{"compound": "hexagonal Zr-Cu-Bi compound Zr5CuBi3", "space_group": "#193", "system": "(21-30) slab", "method": "r2SCAN", "specific surface energy [J/m2]": 1.2}